Simulation summary

Co5Si3 in P63/mcm, neutral Co vacancy (15-fold site), 32-atom cell, Co-rich by GGA-PBEsol => ΔEf 0.73 eV